Q: What does r²SCAN give for Ti3Ru2Os3Be2 in R-3m?
A: The total magnetic moment per atom is 0.00 μ_B/atom.